PBEsol gives Hf2TiSnO8 (Immm) (+1.5% uniaxial strain along [010]) a longest distance from Hf to its first shell of neighbours of 2.086 Å and a mean transverse strain of -0.229 %.
PBEsol gives HfTi3O8 (Cm) (-1.2% biaxial strain in the (010) plane) a longest distance from Hf to its first shell of neighbours of 2.177 Å and a strain normal to the (010) plane of 0.947 %.